DFT results

Calculations on Mo2Ge (space group P4/nmm) (on the lattice of Ti2Ge) with HSE06 (remark: without LO-TO splitting) yield a highest phonon wavenumber at q = 0 (without LO–TO splitting) of 256 1/cm.